Simulation summary

1. In-Ga-O in the amorphous phase (In:Ga at. ratio 1:2), In atom (bonded to 6 O at 2.12 to 2.36 Å), melt-quench model no. 6, without defects: r2SCAN (remark: such values missed their lab check, which had only other elements; a learned potential made the glass) quadrupole coupling C_Q of ¹¹⁵In -147 MHz, field-gradient asymmetry η 0.34
2. Nb4N3 (I4/mmm), Cr migration by the vacancy mechanism, on Nb's site, paired with a vacancy of Nb, rich limits set by the pure elements or spontaneous vacancies, ignoring other compounds: PBEsol on r²SCAN geometries (remark: the same calculation in r2SCAN missed its lab check; diffusion in real samples may be far faster) activation energy of diffusion with equilibrium vacancies (Nb-rich) 5.24 eV, activation energy of diffusion with equilibrium vacancies (N-rich) 3.21 eV